Computed values

| compound | space group | system | functional | result |
|---|---|---|---|---|
| SnSi7C8 | R3m | +2% uniaxial strain along [11-20] | HSEsol | theoretical smallest direct gap 2.957 eV |
| AlB2-type LuB2 | P6/mmm | -1.5% biaxial strain in the (0001) plane, other dimensions held | PET-MAD-S 1.6 (machine-learned potential) | energy relative to the unstrained cell 5.827 meV/atom; mean in-plane stress, positive in tension -5.816 GPa |